DFT (LDA) run on NaHCl₂ (space group Pnnm), +4.5% [010] uniaxial strain, lateral dimensions fixed (remark: doubtful) finished: hole mass (harmonic mean over directions) = 1.451 m_e
DFT (r2SCAN) run on Ag₂ZnSc₂S₅ (space group Cm) (remark: doubtful) finished: hole mass (harmonic mean over directions) = 1.114 m_e
TASK run on Rb₂CaSe₂O₈ (space group R3̄m), (0001) biaxial strain, ε = -1.5% (remark: doubtful) finished: hole mass (harmonic mean over directions) = 4.791 m_e
DFT (r2SCAN) run on ordered Ga₀.₂Al₀.₈Sb₀.₂As₀.₈ (space group Imm2) finished: hole mass (harmonic mean over directions) = 0.307 m_e
DFT (r2SCAN) run on Li₂CdSiS₂Se₂ (space group C2) finished: hole mass (harmonic mean over directions) = 1.354 m_e, shear modulus (Hill average) = 18.91 GPa, Young's modulus (Hill average) = 49.40 GPa, Poisson's ratio (Hill average) = 0.306, longitudinal speed of sound in a polycrystal = 4.377 km/s
TASK run on LaKF₄ (space group P4/mmm), using the LaAgF₄ cell parameters (remark: doubtful) finished: hole mass (harmonic mean over directions) = 2.729 m_e
DFT-PBEsol run on BaZrGeO₅ (space group C2/c) (remark: doubtful) finished: hole mass (harmonic mean over directions) = 1.508 m_e
DFT (r2SCAN) run on Ba₃SrZn₃Cl₁₄ (space group P31m) (remark: doubtful) finished: hole mass (harmonic mean over directions) = 2.268 m_e
DFT (r2SCAN) run on Cs2Te3 (space group Cmc21), -1% uniaxial strain along [100] finished: hole mass (harmonic mean over directions) = 1.217 m_e, energy relative to the unstrained cell = 0.277 meV/atom, uniaxial stress, positive in tension = -0.169 GPa
DFT (r2SCAN) run on ordered Zn₀.₈Hg₀.₂S₀.₈Te₀.₂ (space group Cm) (remark: doubtful) finished: hole mass (harmonic mean over directions) = 0.463 m_e
optB88-vdW run on C₆H₁₀Cl₄N₄Pd (space group P1̄) (remark: doubtful) finished: hole mass (harmonic mean over directions) = 4.978 m_e
AM05 run on KHCl₂ (space group R3̄m) (remark: doubtful) finished: hole mass (harmonic mean over directions) = 2.146 m_e
rev-vdW-DF2 run on Na₂PdCl₆ (sodium hexachloropalladate(IV)) (space group R3̄) (remark: doubtful) finished: hole mass (harmonic mean over directions) = 1.401 m_e
DFT (r2SCAN) run on TiRuAl₂ (space group F4̄3m) finished: hole mass (harmonic mean over directions) = 0.593 m_e
DFT (r2SCAN) run on SrZrSO₆ (space group P312) (remark: doubtful) finished: hole mass (harmonic mean over directions) = 3.465 m_e
HISS run on C₆H₈N₁₀O₁₀ (space group P1̄), at 6 gigapascals (remark: doubtful) finished: hole mass (harmonic mean over directions) = 2.016 m_e